elementary step AlH(CH3)2F* → AlH(CH3)F* + CH3* on RuAl(110) with mixed Al/Ru termination
functional: optB88-vdW//rev-vdW-DF2
remark: the same calculation in rev-vdW-DF2 missed its lab check
activation barrier relative to the adsorbed reactant: 0.21 eV

CCHC* → CHC* + C* on N/Rh(111) (N precoverage = 6.0 nm⁻²), surface cell area 1.01 nm²
functional: optB88-vdW//rev-vdW-DF2
remark: the same calculation in rev-vdW-DF2 missed its lab check on clean surfaces' barriers; the layer has a lower arrangement that the search missed
activation barrier relative to the adsorbed reactant: 1.55 eV
transition-state energy relative to the separately adsorbed products: 0.77 eV
ΔΔE_TS (covered − clean, each vs. gas phase): 1.31 eV